Computed values

Task: estimate the r2SCAN with HSE06 band edges result for Cu_i in ZrHfO4 (Cmmm, no. 65) (remark: a lower state may be missing; a further charge may be stable).
Answer: most positive stable charge state 3 e and lowest thermodynamically stable charge state 1 e

Q: What does HSE06 give for Sb_S in cubic CdS (F-43m, no. 216) (remark: a further charge may be stable; a charge may not be stable; not checked against measurements)?
A: The most positive stable charge state is 5 e.

Q: What does HSE06 give for Cu_Ta in Ta3N5 (Cmcm, no. 63) (8f site, 6-fold N coordination, ⟨d⟩ = 2.09 Å) (remark: this method missed its lab check)?
A: The most positive stable charge state is 2 e.

Q: What does DD-RSH-CAM give for Zn_Mg in MgO?
A: The most positive stable charge state is 1 e and the lowest thermodynamically stable charge state is 0.00 e.